First-principles data

LaO₂Rb (space group P6₃/mmc, #194) by hybrid DFT (HSE06) → computed VBM–CBM gap 5.0 eV
AsC₃Zr₄ (space group P6₃/mmc, #194), (0001) surface by DFT (r2SCAN) → surface energy 1.9 J m⁻²
Mg2Be6Te7Se (space group P-4m2) by r2SCAN+rVV10 → ρ_calc 4.64 g/cc, decomposition energy ΔE_d (compound minus competing phases) 33 meV/atom, atomisation energy per atom 3.58 eV atom⁻¹
Mo7Si16AsO48 (space group P2) by r2SCAN+U → formation enthalpy -2.6 eV atom⁻¹